Computed values

* tetragonal strontium hafnate [P4/mbm], uniaxial [110] strain of +0.75%: CHGNet 0.3.0+D3(BJ) (machine-learned potential) E_strained − E_unstrained 0.590 meV per atom, stress along the uniaxial loading direction (positive for tension) 1.792 GPa
* tetragonal ReMoO₆ [P4/mmm], +2% equibiaxial strain in (001), other strain components zero: PET-MAD-S 1.6 (machine-learned potential) E_strained − E_unstrained 19.98 meV per atom, mean biaxial stress (tension positive) 11.36 GPa
* cubic ordered Rb₀.₅K₀.₅CaF₃ [Fm-3m], uniaxial [001] strain of +3%: r2SCAN E_strained − E_unstrained 4.693 meV per atom, stress along the uniaxial loading direction (positive for tension) 3.073 GPa
* monoclinic ordered Sn₀.₅Ge₀.₃Si₀.₂ [Cm], ε_biax = -0.5% in the (001) plane: GFN1-xTB (tight binding) E_strained − E_unstrained 0.405 meV per atom, mean biaxial stress (tension positive) -0.448 GPa